Computed values

formula & system & method & remark & result \\
\hline
reaction ring-C6* → chain-C6* on Al-terminated γ-TiAl(110) & chain-C6: a chain of bare carbon atoms, ring-C6: a ring of bare carbon atoms & rev-vdW-DF2 & not checked against measurements; the surface itself rearranges & reaction energy (each species adsorbed separately) -1.87 eV \\
reaction SiI3* → SiI2* + I* on Si-terminated ZrSi2(021) (axes c < a < b) & - & RPBE//rev-vdW-DF2 & not checked against measurements & reaction energy (each species adsorbed separately) -0.99 eV \\
reaction CF3C(O)2CHC(CF3)O* → hfac* + O* on Ir(111) & hfac: hexafluoroacetylacetonate & r2SCAN+rVV10//rev-vdW-DF2 & not checked against measurements & reaction energy (each species adsorbed separately) -0.27 eV \\
dissociation of adsorbed CH$_3$N into CH$_3$* and N* on Si-terminated NiSi$_2$(111) & - & rev-vdW-DF2 & not checked against measurements & reaction energy (each species adsorbed separately) -0.16 eV \\
amorphous TiSi$_2$O$_6$ network & reaction Ti-O + H2O → Ti-OH + H-O of one molecule with one Ti-O bond, for cleavage of one typical Ti–O bond of length 1.81 Å, Ti center bound to 4 O, departing O bound to 1 Si and 1 Ti, Ti–O–Si angle 155° & r2SCAN on r2SCAN+rVV10 geometries & the same calculation in r2SCAN+rVV10 missed its lab check on reaction energies; a learned potential made the glass; the search is unsure in glasses with a metal; the attacked bond doesn't fully break & reaction energy (from the free gas and the empty glass, negative if favourable) 0.23 eV \\
bare W(110) & reaction HfCp(NMe2)3 → C11H22HfN3* + H* (by C-H scission; HfCp(NMe2)3 = (cyclopentadienyl)tris(dimethylamido)hafnium) at a full inhibitor layer of isopropanol (bound by iPrOH → C3H7O* + ½ H2; 4.0 per nm²), 1.48 nm² cell & optB88-vdW//r2SCAN+rVV10 & not checked against measurements & reaction energy (from the separated reactants to the adsorbed products) 0.76 eV \\
cyclo[CCCHCHCH]* -> CCHCHCHC* on Al/Ir-terminated IrAl(110) & - & rev-vdW-DF2 & not checked against measurements & reaction energy (each species adsorbed separately) -0.34 eV \\
*CH$_3$N(C)CH$_2$CH$_2$N(CH)CH$_3$ → *CH$_3$N(C)CH$_2$CH$_2$N(C)CH$_3$ + *H on the Al/Co-terminated CoAl(110) facet & - & optB88-vdW//rev-vdW-DF2 & not checked against measurements & reaction energy (each species adsorbed separately) -0.82 eV \\
*CH$_3$CH$_2$C(O)CHCHC + *O → *CH$_3$CHC(O)CHCHC + *OH on Rh(211) & - & r2SCAN+rVV10//rev-vdW-DF2 & not checked against measurements; the slab's lower magnetic state isn't used & reaction energy (each species adsorbed separately) -0.41 eV \\
reaction cyclo[CCHCHCHCH]* → CHCHCHCHC* on Si-terminated C54-TiSi2(111) & - & RPBE//rev-vdW-DF2 & not checked against measurements; the surface itself rearranges & reaction energy (each species adsorbed separately) -0.33 eV \\
reaction Ti(CH3CH(CH3)O)3(NH3)* → Ti(CH3CH(CH3)O)3(NH2)* + H* on N/Ti-terminated TiN(100) & - & RPBE//rev-vdW-DF2 & this method puts whole depositions too far uphill & reaction energy (each species adsorbed separately) -0.67 eV \\
reaction Co(EtCp)2* + H* → Co(EtCp)* + EtCpH* on Si-terminated CoSi2(111) & EtCpH: 1-ethylcyclopentadiene & optB88-vdW//rev-vdW-DF2 & this method puts whole depositions too far uphill & reaction energy (each species adsorbed separately) -1.16 eV \\
amorphous Al$_2$O$_3$ film surface with an areal OH density of 7.2/nm² & reaction [C6H13S]* + Mo(CO)6 → [C6H13S]Mo(CO)5* + CO at a full inhibitor layer of hexanethiol (bound by HexSH + OH* → C6H13S* + H2O; 4.5 per nm²), simulation cell cross-section 1.11 nm² & ωB97M-V//r2SCAN+rVV10 & not checked against measurements; one patch of a glass that a learned potential made; the slab has a lower form & reaction energy (from the separated reactants to the adsorbed products) 0.98 eV; reaction energy (from the separated reactants to the separated products) 0.99 eV \\
pristine Mo(110) surface & etch step ClF3(g) → Cl (on 3 Mo) + 3 F (each on 3 Mo) (ClF3 breaking its Cl-F bond), 1.12 nm^2 surface supercell & rev-vdW-DF2//r2SCAN+rVV10 & not checked against measurements & reaction energy (from the separated reactants to the product) -12.41 eV \\
CH$_2$CNHCH(a) → CH$_2$CNHC(a) + H(a) on the Ru(0001) facet & - & optB88-vdW//rev-vdW-DF2 & not checked against measurements & reaction energy (each species adsorbed separately) -0.18 eV \\
otherwise clean Si(001)-2×1 under +1.5% in-plane strain & reaction SiH2Cl* → SiH2* + Cl* (decomposition of an adsorbed fragment; the group's Cl moves to a surface Si atom that is three or more bonds from its site, and its Si atom bonds to a surface Si atom that is two bonds from its site) at the two atoms of one dimer (Si-SiH2Cl and Si-Cl), periodic surface cell, 2.44 nm² & RPBE//r2SCAN+rVV10 & not checked against measurements; a bare dimer is flat rather than buckled in some state; on this stretched face a flat dimer may be lower; the path was followed in a higher electronic state & reaction energy -0.28 eV \\
elementary step Sc(C$_2$H$_5$)Cl$_2$* → ScCl$_2$* + C$_2$H$_5$* on Al$_3$Sc(111) with mixed Al/Sc termination & - & RPBE//rev-vdW-DF2 & this method puts whole depositions too far uphill & reaction energy (each species adsorbed separately) 0.09 eV \\
CH$_3$NC* → CH$_2$NC* + H* step on the Si-terminated RhSi(011) slab (MnP prototype, axes b < a < c) & - & RPBE//rev-vdW-DF2 & not checked against measurements & reaction energy (each species adsorbed separately) 0.16 eV \\
the reaction PH2* → PH* + H* on Si-terminated tetragonal MoSi2(112) & - & rev-vdW-DF2 & not checked against measurements & reaction energy (each species adsorbed separately) -0.47 eV \\
amorphous SiO$_2$ film surface with an areal OH density of 4.1/nm² & reaction O-H* + RuO4 → O-RuO3(OH)* at a full inhibitor layer of butylphosphonic acid (bound by BuPO3H2 + OH* → PC4H10O3* + H2O; 3.4 per nm²), less one molecule per cell,, simulation cell cross-section 1.45 nm² & r2SCAN+rVV10 & not checked against measurements; one patch of a glass that a learned potential made; the slab has a lower form & reaction energy (from the separated reactants to the adsorbed products) 0.62 eV \\
dissociation of adsorbed Ta(C$_2$H$_5$)Br$_4$ into Ta(C$_2$H$_4$)Br$_4$* and H* on Al-terminated Al$_3$Ta(110) & - & RPBE//rev-vdW-DF2 & this method puts whole depositions too far uphill & reaction energy (each species adsorbed separately) 0.58 eV \\
Cl-covered Au(111) (0.9 Cl atoms per nm² on the terrace) & etch step *Au + *Cl → AuCl(g) (the Au is an adatom, and takes Cl from the terrace), 1.16 nm^2 surface supercell & r2SCAN+rVV10 & not checked against measurements & reaction energy (to the separated products) 2.55 eV; reaction energy (to the adsorbed products, before desorption) -0.21 eV; desorption energy of the gaseous product 2.76 eV \\
the reaction Mo(NH)I* + H* → Mo(NH)* + HI* on Mo/N-terminated β-Mo2N(001) & - & optB88-vdW//rev-vdW-DF2 & this method puts whole depositions too far uphill; the program warned about an electronic state & reaction energy (each species adsorbed separately) 2.60 eV \\
the reaction CH3N(C)CH2CN(CH3)CH3* → CH3N(C)CH2CN(CH2)CH3* + H* on Ni(111) & - & optB88-vdW//rev-vdW-DF2 & not checked against measurements & reaction energy (each species adsorbed separately) -0.01 eV \\